sodium lithium scandium fluoride NaLiSc2F8 (P2/m)
functional: PBE
G_VRH: 17.12 GPa
polycrystalline Young's modulus (Hill): 47.08 GPa
highest phonon frequency at q = 0 for the cell used in the calculation: 508.1 cm⁻¹
VRH Poisson's ratio: 0.375
aggregate compressional wave velocity VP: 5.251 km/s
transverse sound velocity vt of the polycrystalline aggregate: 2.349 km/s

GeSb2SeTe3 (R3m)
functional: r2SCAN+rVV10
computed bandgap: 0.4 eV

strontium titanium oxide SrTiO3 (R3m)
functional: PBE
low-frequency dielectric constant: 122
lab value: SrTiO3 (Pm-3m): static permittivity 300 (microwave)

tungsten chromium silicide WCr2Si6 (C222), (001) facet, 12.8 Å thin film
functional: PBEsol
remark: doubtful
nearest-neighbor distance averaged over all atoms: 2.432 Å
distance between the top and bottom atomic planes of the slab: 10.88 Å
shortest nearest-neighbor distance: 2.347 Å